DFT results

r2SCAN predicts that gold on the silicon site in sinoite (disilicon dinitride oxide) has a nearest-neighbour Au–N distance, charge state -2 of 2.00 angstrom, an Au displacement from the ideal lattice site, charge state -2 of 0.66 angstrom, a nearest-neighbour Au–O distance, charge state -3 of 2.03 angstrom, an Au displacement from the ideal lattice site, charge state -3 of 0.91 angstrom, a nearest-neighbour Au–Si distance, charge state -5 of 2.21 angstrom and an Au displacement from the ideal lattice site, charge state -5 of 1.07 angstrom.
DD-RSH-CAM predicts that gold on the gallium site in wurtzite gallium nitride has a nearest-neighbour Au–N distance, charge state +1 of 2.13 angstrom, an Au displacement from the ideal lattice site, charge state +1 of 0.02 angstrom, a nearest-neighbour Au–N distance, charge state 0 of 2.11 angstrom, an Au displacement from the ideal lattice site, charge state 0 of 0.21 angstrom, a nearest-neighbour Au–N distance, charge state -1 of 2.14 angstrom and an Au displacement from the ideal lattice site, charge state -1 of 0.20 angstrom.